{"compound": "rhombohedral ZnGdPO", "space_group": "R-3m", "system": "(11-20) face, slab thickness = 3.9 Å", "method": "PBEsol+SOC", "electron affinity [eV]": 3.16}
{"compound": "monoclinic VRb2F2Cl4", "space_group": "C2/m", "system": "(110) face, slab thickness = 22.4 Å", "method": "r2SCAN+D3(BJ)-ATM", "electron affinity [eV]": 5.22}
{"compound": "monoclinic CdC4N2H4Cl2", "space_group": "C2/m", "system": "(100) face, slab thickness = 5.8 Å", "method": "r2SCAN+SOC", "electron affinity [eV]": 4.10}
{"compound": "orthorhombic Ag3PTe4", "space_group": "Pmn2_1", "system": "(100) face, slab thickness = 8.6 Å", "method": "HSE06", "electron affinity [eV]": 3.25}
{"compound": "monoclinic MoMg3N4", "space_group": "C2/m", "system": "(100) face, slab thickness = 9.0 Å", "method": "r2SCAN", "electron affinity [eV]": 2.38}
{"compound": "orthorhombic GaInSe2", "space_group": "Pmma", "system": "atomically thin sheet, 2 monolayers", "method": "HSE06+D3", "electron affinity [eV]": 4.02}
{"compound": "Zn2SnGeAs4", "space_group": "I-4", "system": "(100) surface, 14.4 Å film", "method": "r2SCAN", "electron affinity [eV]": 4.61}
{"compound": "orthorhombic AlVF5", "space_group": "Immm", "system": "(001) face, slab thickness = 11.3 Å", "method": "GAM", "electron affinity [eV]": 5.52}
{"compound": "monoclinic Mo2Nb2S3Se5", "space_group": "Cm", "system": "atomically thin sheet, 2 monolayers", "method": "HSE06+D3(BJ)", "remark": "doubtful", "electron affinity [eV]": 5.77}
{"compound": "monoclinic BiBr3", "space_group": "P2_1/c", "system": "atomically thin sheet, 2 monolayers", "method": "r2SCAN+D3(BJ)", "electron affinity [eV]": 4.13}
{"compound": "RbMgAgTe2", "space_group": "I-4m2", "system": "(100) surface, 9.0 Å film", "method": "HISS+SOC", "electron affinity [eV]": 2.48}
{"compound": "Rb2Cd2SSe2", "space_group": "C2/m", "system": "(110) surface, 12.2 Å film", "method": "PBEsol", "electron affinity [eV]": 2.41}
{"compound": "trigonal GeGaSbSe", "space_group": "P3m1", "system": "atomically thin sheet, thickness 1 layer", "method": "HSE12", "electron affinity [eV]": 3.74}
{"compound": "monoclinic K2HOBr", "space_group": "P2_1/m", "system": "(100) face, slab thickness = 19.0 Å", "method": "HISS+SOC", "electron affinity [eV]": 0.70}
{"compound": "rhombohedral CaRbCl3", "space_group": "R3c", "system": "(11-20) face, slab thickness = 11.3 Å", "method": "HSE06", "electron affinity [eV]": 1.88}
{"compound": "orthorhombic NaO", "space_group": "Immm", "system": "(100) face, slab thickness = 12.5 Å", "method": "r2SCAN+D4", "electron affinity [eV]": 1.07}
{"compound": "monoclinic As2S2Se", "space_group": "P2_1/c", "system": "atomically thin sheet, 2 monolayers", "method": "HSE06+D3", "electron affinity [eV]": 3.60}
{"compound": "monoclinic Sn5PbTe6", "space_group": "C2/m", "system": "(010) face, slab thickness = 13.4 Å", "method": "SCAN", "electron affinity [eV]": 4.09}
{"compound": "monoclinic Nb2ScO6", "space_group": "P2_1/c", "system": "(001) face, slab thickness = 11.3 Å", "method": "PBEsol", "electron affinity [eV]": 4.40}
{"compound": "ReTe2", "system": "V_{Te}⁰ center (site 1 of 4) in a sheet, 36-atom supercell", "method": "LDA", "remark": "doubtful", "electron affinity [eV]": 4.16}
{"compound": "rhombohedral Sc2SiSe", "space_group": "R-3m", "system": "(11-20) face, slab thickness = 3.8 Å", "method": "BEEF-vdW", "electron affinity [eV]": 4.11}
{"compound": "β-PtO2", "system": "(110) face, slab thickness = 6.4 Å", "method": "HSE12", "electron affinity [eV]": 6.81}
{"compound": "orthorhombic Ag2SiS3", "space_group": "Cmc2_1", "system": "(100) face, slab thickness = 17.1 Å", "method": "HSE06", "electron affinity [eV]": 3.61}
{"compound": "In2S2Se", "system": "sheet", "method": "PBEsol+D3", "electron affinity [eV]": 5.85}